{"compound": "2H-MoS2 (space group P63/mmc) with Fe replacing 4.17% of the Mo atoms (7.7×10²⁰ cm⁻³)", "system": "bulk layered crystal, periodic array of neutral dopants, at the undoped r2SCAN+rVV10 lattice, site symmetry mm2", "method": "r2SCAN+rVV10", "remark": "not checked against measurements; another form is close in energy, and other methods may prefer it", "⟨dNN⟩ around Fe [Å]": 2.293, "shortest bond length around Fe [Å]": 2.284, "longest bond distance from Fe to its first coordination shell [Å]": 2.312, "off-centre displacement of iron [Å]": 0.11, "M_tot per dopant [μB]": 2, "mean radius R1 of the replaced atom's first coordination shell in the dopant-free host [Å]": 2.405}